Formula, Space group, Case, Theory, Result
Ga₂Pd₂ScY, "P3̄m1, #164", "(112̄0) surface plane, thickness t = 8.8 Å", DFT-PBEsol, surface energy 1.66 J/m^2
CaRu2P2, I4/mmm, "neutral Ru vacancy, 25-atom cell, from the pure elements", DFT (r2SCAN), formation enthalpy 1.86 eV
CaPPt, "Pmc2₁, #26", "(110) surface plane, thickness t = 3.8 Å", DFT-PBEsol, surface energy 1.10 J/m^2
AlAsGa₂InP₃, "Pm, #6", -, hybrid DFT (HSE06), polycrystalline transverse sound velocity 3.322 km/s; θ_D from elastic constants 390.8 K